* cubic perovskite Br$_3$CdCs: PBEsol Hill-averaged shear modulus G$_H$ 13.44 GPa, Young's modulus (Voigt–Reuss–Hill average) 35.03 GPa, elastic stiffness c11 54.31 GPa, elastic stiffness c12 17.21 GPa, elastic stiffness c44 10.82 GPa; vs measured: Br3CdCs (P63/mmc): shear modulus = 4.5 GPa (single crystal, G44=G55, approximate)
* calcite-type BO$_3$Sc, at a pressure of 3 GPa: LDA (remark: doubtful) directionally averaged hole effective mass (harmonic mean) 1.629 m_0